Task: estimate the vdW-DF-C09 result for Ag substituting for Mg in Mg4P6N12S (I-43m) (12.5% Ag).
Answer: cell spin magnetic moment 0.999 μB and largest single-site spin moment (m$_{max}$) 0.254 μB

Q: What does r²SCAN give for neutral F$_{\mathrm{i}}$ in SrMoF$_{6}$ (P312) (supercell size: 24 atoms) (remark: doubtful: two programs disagree under PBEsol)?
A: The cell spin magnetic moment is 5 μB.

Task: estimate the r2SCAN+rVV10 result for Rb$_{\mathrm{Sr}}$ in Sr$_{2}$CrTaO$_{6}$ (I4/m) (1 in every 8 substituted) (remark: not the ground state).
Answer: cell spin magnetic moment 11 μB and largest single-site spin moment (m$_{max}$) 2.318 μB

Q: What does DFT-LDA give for neutral V$_{\mathrm{Al}}$ in NaAlP$_{2}$S$_{6}$ (Fdd2) (supercell size: 40 atoms)?
A: The cell spin magnetic moment is 0.997 μB and the largest single-site spin moment (m$_{max}$) is 0.236 μB.

Q: What does r²SCAN give for neutral V$_{\mathrm{N}}$ (site 9 of 9) in BiN$_{9}$ (P$\bar{1}$) (supercell size: 40 atoms)?
A: The cell spin magnetic moment is 1 μB and the largest single-site spin moment (m$_{max}$) is 0.179 μB.

Task: estimate the MS-B86bl result for Ga$_{\mathrm{Au}}$ in Ba$_{4}$SrAu (P2$_{1}$/m) (1 in every 4 substituted) (remark: doubtful: the moment doesn't fit the electron count, so bands are partly filled on this k-mesh).
Answer: cell spin magnetic moment 0.500 μB and largest single-site spin moment (m$_{max}$) 0.044 μB

Task: estimate the GGA-PBEsol result for neutral V$_{\mathrm{Ni}}$ in Pd$_{3}$NiS$_{4}$ (P4$_{2}$/m) (supercell size: 32 atoms) (remark: doubtful).
Answer: cell spin magnetic moment 0.312 μB and largest single-site spin moment (m$_{max}$) 0.031 μB

Q: What does r2SCAN+D3(BJ) give for Hg$_{\mathrm{Ag}}$ (site 2 of 2) in Sc$_{3}$PdAg$_{3}$O$_{8}$ (C2/m) (1 in every 6 substituted)?
A: The cell spin magnetic moment is 1 μB and the largest single-site spin moment (m$_{max}$) is 0.316 μB.

Q: What does r2SCAN+D3(BJ)-ATM give for a vanadium-for-rhenium substitution in SrReO$_{3}$ (C2/m) (1 in every 6 substituted)?
A: The cell spin magnetic moment is 2 μB and the largest single-site spin moment (m$_{max}$) is 0.523 μB.

Task: estimate the r2SCAN+rVV10 result for a neutral V interstitial in Ta2VO6 (P-31m) (27-atom cell).
Answer: cell spin magnetic moment 10 μB and largest single-site spin moment (m$_{max}$) 2.433 μB

Task: estimate the optB88-vdW result for Cd$_{\mathrm{B}}$ in zincblende BP (F$\bar{4}$3m) (1 in every 27 substituted) (remark: doubtful).
Answer: cell spin magnetic moment 0.399 μB and largest single-site spin moment (m$_{max}$) 0.036 μB

Q: What does r2SCAN+D3(BJ)-ATM give for a neutral Br vacancy (site 1 of 2) in Cs4HBr3 (Cmmm) (32-atom cell)?
A: The cell spin magnetic moment is 1 μB and the largest single-site spin moment (m$_{max}$) is 0.017 μB.

Q: What does r2SCAN+D4 give for Sb substituting for Te (site 1 of 3) in MgCd5Te6 (P-4m2) (1 in 12) (remark: doubtful)?
A: The cell spin magnetic moment is 0.333 μB and the largest single-site spin moment (m$_{max}$) is 0.111 μB.

Q: What does GGA-PBEsol give for Be substituting for Co in CoPt3 (Pm-3m) (1 in 8) (remark: doubtful)?
A: The cell spin magnetic moment is 18.96 μB.

Q: What does GGA-PBEsol give for Si$_{\mathrm{O}}$ in cubic BaZrO$_{3}$ (Pm$\bar{3}$m) (Si doping level: 8.33%)?
A: The cell spin magnetic moment is 2 μB and the largest single-site spin moment (m$_{max}$) is 0.748 μB.

Q: What does GGA-PBEsol give for Co$_{\mathrm{Zn}}$ in LiNbO3-type ZnGeO$_{3}$ (1 in every 8 substituted)?
A: The cell spin magnetic moment is 3.074 μB and the largest single-site spin moment (m$_{max}$) is 2.515 μB.

Task: estimate the optPBE-vdW result for O$_{\mathrm{F}}$ (site 2 of 2) in Ag$_{2}$MnF$_{6}$ (C2/m) (O doping level: 16.7%).
Answer: cell spin magnetic moment 2 μB and largest single-site spin moment (m$_{max}$) 2.367 μB

Q: What does r²SCAN give for Mo substituting for Se in trigonal Se (P3121) (3.7% Mo) (remark: doubtful: the moment doesn't fit the electron count, so bands are partly filled on this k-mesh)?
A: The cell spin magnetic moment is 1 μB and the largest single-site spin moment (m$_{max}$) is 1.304 μB.

Task: estimate the MS-B86bl result for neutral Y$_{\mathrm{Li}}$ in LiYS$_{2}$ (I4$_{1}$/amd) (supercell size: 32 atoms) (remark: doubtful: the moment doesn't fit the electron count, so bands are partly filled on this k-mesh).
Answer: cell spin magnetic moment 1.04 μB and largest single-site spin moment (m$_{max}$) 0.152 μB

Q: What does PBE0-1/3 give for a neutral P vacancy in CoP2O7 (C2) (30-atom cell)?
A: The cell spin magnetic moment is 6 μB and the largest single-site spin moment (m$_{max}$) is 1.337 μB.

Task: estimate the GGA-PBEsol result for neutral N$_{\mathrm{C}}$ in KNiAu$_{3}$C$_{6}$N$_{6}$ (P312) (supercell size: 34 atoms).
Answer: cell spin magnetic moment 3 μB and largest single-site spin moment (m$_{max}$) 1.565 μB

Task: estimate the GGA-PBEsol result for N substituting for O (site 1 of 6) in TaNbO5 (C2) (1 in 30).
Answer: cell spin magnetic moment 1 μB and largest single-site spin moment (m$_{max}$) 0.600 μB

Task: estimate the DFT-LDA result for C substituting for N in Sc3NO3 (P21/m) (1 in 4).
Answer: cell spin magnetic moment 0.993 μB and largest single-site spin moment (m$_{max}$) 0.433 μB

Q: What does MS1 give for a neutral Pb-on-Se antisite (site 6 of 6) in MgPb3Sn2Se6 (P3m1) (36-atom cell) (remark: doubtful)?
A: The cell spin magnetic moment is 0.390 μB and the largest single-site spin moment (m$_{max}$) is 0.058 μB.